DFT results

Task: estimate the HSE06 result for hexagonal Ca4Nb2O9 (P63/m).
Answer: theoretical density 3.897 g/cm3, nearest-neighbor distance averaged over all atoms 2.044 Å, cell length a 5.654 Å, length of lattice vector c 15.09 Å and average Ca-site bond length (first coordination sphere) 2.567 Å

As measured, In0.6Al0.4N (alloy, P63mc) has an optical gap of 2.3 eV (film, 298 K, apparent gap, high residual carrier concentration, optical transmittance).
Q: What does r²SCAN give for rhombohedral ordered In0.6Al0.4N (R-3m)?
A: The computed bandgap is 1.93 eV.

Q: What does r²SCAN give for rhombohedral NaLiGeTeO6 (R3) (ε_biax = +2% in the (0001) plane)?
A: The V/N is 11.7 Å3/atom.

Task: estimate the r²SCAN result for trigonal Co3CuTi2 (P3m1) (4.5 GPa).
Answer: total magnetic moment per atom 0.74 μ_B/atom